DFT results

## α-GaN, interstitial Rh atom, charge +2, spin 1/2, about Cs symmetry
hybrid DFT (HSE06) results
net spin on all the Ga atoms: 0.04 electrons
net spin on all the N atoms: 0.29 electrons
net spin on all the Rh atoms: 0.67 electrons

## cubic RuSi [Pm-3m], under a constant hydrostatic tension of 2 GPa, in tension along [111], other stresses relaxed, stress and strain counted from the hydrostatic state
DFT (PBEsol) results
remark: not checked against measurements; in r2SCAN an instability sets in before the peak
ideal tensile strength (first peak of the true stress): 21.0 GPa
engineering tensile strain at the peak stress: 27.5 %

## reaction Ru(cyclo[C(C(CH3)2)CHCHC(CH3)CHCH])(chd)* → Ru(chd)* + cyclo[C(C(CH3)2)CHCHC(CH3)CHCH]* on Ru(10-11), chd: 1,3-cyclohexadiene
harmonic transition-state theory on r2SCAN+rVV10//rev-vdW-DF2 results
remark: the same calculation in rev-vdW-DF2 missed its lab check on barriers; an adsorbate's ring lies on the surface, and has nearly left its metal; the saddle has no imaginary mode on a rigid slab; the barrier may be too low, as DFT didn't follow the whole path
log10 of the forward rate constant in s⁻¹ (200 °C): 6.2
log10 of the forward rate constant in s⁻¹ (300 °C): 7.3
log10 of the forward rate constant in s⁻¹ (400 °C): 8.1
log10 of the backward rate constant in s⁻¹ (300 °C, per site at unit coverages): 3.7

## Pbcn-phase Hf<sub>0.5</sub>Zr<sub>0.5</sub>O<sub>2</sub> with Mg and W substituting 3.12% and 3.12% of the cations, respectively, stress-free, one quasi-random Hf15Zr15MgWO64 cell
HSE06 on r2SCAN+rVV10 geometries results
remark: not checked against measurements
energy relative to the polar Pca21 phase: 1.0 meV per formula unit

## diamond cubic Si, Zn substitutional next to an interstitial Cr atom, charge -1, spin 5/2, about C3v symmetry, nucleus: Zn with 4 Si at 2.28 to 2.45 Å and 1 Cr at 2.48 Å, part of the defect, 2.48 Å from the atom with the most spin
hybrid DFT (HSE06) results
quadrupole coupling eQVzz/h of ⁶⁷Zn: -24.7 MHz
field-gradient asymmetry η: 0.00
net spin on the atom (in its Voronoi cell): 0.047 electrons
net s spin on the atom (in its PAW sphere): -0.002 electrons
net p spin on the atom (in its PAW sphere): 0.009 electrons
net d spin on the atom (in its PAW sphere): 0.006 electrons

## interstitial H in amorphous In-Si-O with an In/Si atomic ratio of 5/1, 155-atom sample no. 4
HISS results
remark: a learned potential made the glass; the activation energy is too high, to judge by measurements on In-Ga-Zn oxides
long-range migration barrier from the deepest site (charge +1): 1.44 eV

## β-Si3N4(0001) with 6.0 NH2 and 6.0 NH per nm², etch step (*N)2(*NH)SiCl + HCl(g) → (*N)(*NH)SiCl2 + *NH (HCl breaking the Si-N back bond (to *N)), 1.50 nm² cell
r2SCAN+rVV10 results
remark: not checked against measurements
reaction energy (from the separated reactants to the product): 1.91 eV
reaction energy (from the separated reactants to the product, at the best site found): 0.72 eV

## a-InGaZnO (In:Ga:Zn = 3:1:2), O atom (bonded to 4 In; 3.16 Å from the defect) at an O vacancy holding two H (charge 0; as two H on metals; the missing O was bonded to 2 In, 1 Ga and 1 Zn; nearest metals In at 2.0 Å, In at 2.2 Å, Ga at 2.3 Å, Zn at 2.8 Å and Ga at 3.3 Å)
HSE06 on r2SCAN geometries results
remark: such values missed their lab check; a learned potential made the glass; includes a lasting rearrangement of the glass
quadrupole coupling C_Q of ¹⁷O: 1.17 MHz